SiMe3Cl adsorbed on chlorinated monoclinic HfO2(-111), with 2.3 terminal Cl and 6.9 bridging Cl per nm², coverage 0.76 per nm², intact | rev-vdW-DF2//r2SCAN+rVV10 (remark: not checked against measurements) | adsorbate binding energy E_b (more negative = stronger binding): -0.38 eV
SiH3 on an unpassivated Si(100) wafer surface, p(2×2) with buckled dimers, intact molecule, surface coverage 0.85 nm^-2 | r2SCAN+rVV10 (remark: this method missed its lab check; at best metastable, as a reacted form is lower in r2SCAN+rVV10) | adsorbate binding energy E_b (more negative = stronger binding): -2.79 eV
CH3Cl/NiAl(110) with mixed Al/Ni termination | RPBE//rev-vdW-DF2 (remark: the same calculation in rev-vdW-DF2 missed its lab check) | adsorption energy ΔE_ads (exothermic negative): 0.10 eV | reaction energy to form it from the gases CH4, HCl and H2: 1.04 eV
atomic Cl adsorbed on Mo(321) precovered with 7.2 Cl per nm², 1.11 nm² cell | optB88-vdW//rev-vdW-DF2 (remark: the same calculation in rev-vdW-DF2 missed its lab check on clean surfaces) | adsorption energy ΔE_ads (exothermic negative): -3.89 eV | coverage-induced change in adsorption energy from the clean surface (positive if weaker): 0.78 eV
CH3C(CH2)CH3* on tetragonal MoSi2(110) (Mo/Si termination) | optB88-vdW//rev-vdW-DF2 (remark: the same calculation in rev-vdW-DF2 missed its lab check) | adsorption energy ΔE_ads (exothermic negative): -1.09 eV | formation energy relative to CH4(g) and H2(g): 2.18 eV
cod adsorbed on Si-terminated PtSi(011) (axes b < a < c), cod: 1,5-cyclooctadiene | RPBE//rev-vdW-DF2 (remark: the same calculation in rev-vdW-DF2 missed its lab check) | adsorption energy ΔE_ads (exothermic negative): -1.00 eV | formation energy relative to CH4(g) and H2(g): 8.29 eV
MeSH adsorbed on bare CoSi2(111), ending in a Si-Co-Si trilayer, intact molecule, surface coverage 0.91 nm^-2 | vdW-DF2 (remark: not checked against measurements) | adsorbate binding energy E_b (more negative = stronger binding): -0.37 eV
AlMe2Cl adsorbed on AlN(0001), with OH on three in four of the top Al atoms and H2O on the rest, intact molecule, surface coverage 1.00 nm^-2 | r2SCAN+rVV10 (remark: not checked against measurements; the slab has an unscreened polarization field; counts from the monomer, though the vapour can be largely dimers; the surface is metastable, as it has a lower form) | adsorbate binding energy E_b (more negative = stronger binding): -1.79 eV
OH on the dehydroxylated, siloxane-bridged α-quartz SiO2(0001) surface, intact molecule, surface coverage 0.70 nm^-2 | rev-vdW-DF2//r2SCAN+rVV10 (remark: not checked against measurements; a bond of the surface opens) | adsorbate binding energy E_b (more negative = stronger binding): -1.14 eV
atomic O adsorbed on hydroxylated α-Al2O3(1-102), with 4.1 terminal OH and 4.1 bridging OH per nm², coverage of 0.82 × 10¹⁴ cm⁻² | HSE06-D3//r2SCAN+rVV10 (remark: not checked against measurements; a bond of the surface opens) | adsorbate binding energy E_b (more negative = stronger binding): -2.31 eV | energy of adsorption from half an isolated O2 molecule: 0.40 eV
BH2OCH(CH2N(CH3)2)(CH3)(ads) on Cu(111) | r2SCAN+rVV10//rev-vdW-DF2 (remark: the same calculation in rev-vdW-DF2 missed its lab check) | adsorption energy ΔE_ads (exothermic negative): -1.06 eV | formation energy, gas references BH3, H2O, CH4, NH3 and H2: 2.10 eV
adsorbed H2S on amorphous Ta2O5 at an OH coverage of 4.7 groups per nm², intact molecule, surface coverage 0.79 nm^-2 | r2SCAN+rVV10 (remark: not checked against measurements; one small patch, and a learned potential made the glass; the surface is metastable, as it has a lower form) | adsorbate binding energy E_b (more negative = stronger binding): -0.61 eV
SiH2(NHtBu)2 adsorbed on Ru(0001), with a full layer of H in fcc hollows, intact molecule, surface coverage 0.63 nm^-2 | rev-vdW-DF2 (remark: not checked against measurements; at best metastable, as a reacted form is lower in r2SCAN+rVV10) | adsorbate binding energy E_b (more negative = stronger binding): -0.64 eV
CH3F on Ir(111) precovered with 0.25 ML O in fcc sites, (2×2) cell, intact molecule, surface coverage 0.98 nm^-2 | rev-vdW-DF2 (remark: not checked against measurements) | adsorbate binding energy E_b (more negative = stronger binding): -0.34 eV
MgCp2 adsorbed on Si0.5Ge0.5(100)-(2×1), with one H on each dimer atom, intact molecule, surface coverage 0.82 nm^-2 | RPBE-D3//r2SCAN+rVV10 (remark: not checked against measurements; one random arrangement of the alloy) | adsorbate binding energy E_b (more negative = stronger binding): -0.48 eV
W(CO)6/hydroxylated bixbyite Y2O3(111), bridging OH density 3.1 nm⁻², intact molecule, surface coverage 0.52 nm^-2 | ωB97M-V//r2SCAN+rVV10 (remark: not checked against measurements) | adsorbate binding energy E_b (more negative = stronger binding): -1.45 eV
atomic fluorine adsorbed on Al-terminated Al3Ta(110) | optB88-vdW//rev-vdW-DF2 (remark: the same calculation in rev-vdW-DF2 missed its lab check) | adsorption energy ΔE_ads (exothermic negative): -5.59 eV | formation energy relative to HF(g) and H2(g): -1.79 eV
SiH2(NHtBu)2 adsorbed on Ge(100)-(2×1), with one H on each dimer atom, intact molecule, surface coverage 0.39 nm^-2 | RPBE-D3//r2SCAN+rVV10 (remark: not checked against measurements) | adsorbate binding energy E_b (more negative = stronger binding): -0.48 eV
CH3CH(CH3)CH3 adsorbed on Al/Rh-terminated RhAl(110) | optB88-vdW//rev-vdW-DF2 (remark: the same calculation in rev-vdW-DF2 missed its lab check) | adsorption energy ΔE_ads (exothermic negative): -0.56 eV | formation energy relative to CH4(g) and H2(g): 1.34 eV
Rh(acac)3 adsorbed on Rh(111) precovered with 3.8 CO per nm², 1.57 nm² cell, acac: acetylacetonate | optB88-vdW//rev-vdW-DF2 (remark: the same calculation in rev-vdW-DF2 missed its lab check on clean surfaces) | adsorption energy ΔE_ads (exothermic negative): -3.15 eV | coverage-induced change in adsorption energy from the clean surface (positive if weaker): -0.63 eV
GaMe3 adsorbed on TiN(111), with a full layer of O in the places of the next N, and H on one O in three, coverage 1.08 per nm², intact | vdW-DF2 (remark: not checked against measurements; an idealized termination) | adsorbate binding energy E_b (more negative = stronger binding): -0.82 eV
TaCl5 on clean Cu2O(111), intact molecule, surface coverage 0.81 nm^-2 | RPBE-D3//r2SCAN+rVV10 (remark: not checked against measurements; distant slab atoms move, so it may depend on the cell's size; the surface is metastable, as it has a lower form) | adsorbate binding energy E_b (more negative = stronger binding): -3.00 eV
HF adsorbed on an amorphous Si3N4 surface carrying 4.3 NH2 and 4.3 NH groups per nm², intact molecule, surface coverage 0.86 nm^-2 | RPA@PBEsol//r2SCAN+rVV10 (remark: not checked against measurements; one small patch, and a learned potential made the glass; the surface is metastable, as it has a lower form) | adsorbate binding energy E_b (more negative = stronger binding): -0.78 eV
TiCl4 adsorbed on bare monoclinic ZrO2(001), coverage 0.93 per nm², intact | rev-vdW-DF2//r2SCAN+rVV10 (remark: not checked against measurements; the surface is metastable, as it has a lower form; at best metastable, as a reacted form is lower in r2SCAN+rVV10) | adsorbate binding energy E_b (more negative = stronger binding): -2.48 eV
TaBr5 adsorbed on Si-terminated TaSi2(10-12) | r2SCAN+rVV10//rev-vdW-DF2 (remark: the same calculation in rev-vdW-DF2 missed its lab check; some starts fell apart, so it may be short-lived) | adsorption energy ΔE_ads (exothermic negative): -2.22 eV | formation energy E_f with respect to solid tantalum and gaseous HBr and H2: -6.36 eV
N2 adsorbed on Ni(111) | optB88-vdW//rev-vdW-DF2 (remark: the same calculation in rev-vdW-DF2 missed its lab check) | adsorption energy ΔE_ads (exothermic negative): -0.53 eV | formation energy relative to NH3(g) and H2(g): 1.01 eV
ZrCl4 + clean bixbyite In2O3(111) system, intact molecule, surface coverage 0.56 nm^-2 | RPBE-D3//r2SCAN+rVV10 (remark: not checked against measurements; partly dissociated, with a bond stretched by over 18%; at best metastable, as a reacted form is lower in r2SCAN+rVV10) | adsorbate binding energy E_b (more negative = stronger binding): -2.32 eV
ZnEt2 adsorbed on fluorinated wurtzite ZnO(10-10), with 11.9 F per nm², intact molecule, surface coverage 0.50 nm^-2 | r2SCAN+rVV10 in VASP (remark: not checked against measurements; the surface is metastable, as it has a lower form; a bond of the surface opens) | adsorbate binding energy E_b (more negative = stronger binding): -1.19 eV
NHNH/HfN(100) with mixed Hf/N termination | RPBE//rev-vdW-DF2 (remark: the same calculation in rev-vdW-DF2 missed its lab check; the program warned about an electronic state) | adsorption energy ΔE_ads (exothermic negative): -2.42 eV | formation energy relative to NH3(g) and H2(g): 0.84 eV
Al[CH3CH(CH2)CH3]3 adsorbate on the Al-terminated RuAl(100) slab | r2SCAN+rVV10//rev-vdW-DF2 (remark: the same calculation in rev-vdW-DF2 missed its lab check) | adsorption energy ΔE_ads (exothermic negative): -1.67 eV | formation energy E_f with respect to solid aluminum and gaseous CH4 and H2: 7.10 eV
Si(OEt)4 adsorbed on bare amorphous InGaZnO4, intact molecule, surface coverage 0.86 nm^-2 | rev-vdW-DF2//r2SCAN+rVV10 (remark: not checked against measurements; one small patch, and a learned potential made the glass; at best metastable, as a reacted form is lower in r2SCAN+rVV10) | adsorbate binding energy E_b (more negative = stronger binding): -1.94 eV
C2H6/W(110), clean surface, intact molecule, surface coverage 0.88 nm^-2 | vdW-DF2 (remark: the same calculation in r2SCAN+rVV10 missed its lab check) | adsorbate binding energy E_b (more negative = stronger binding): -0.20 eV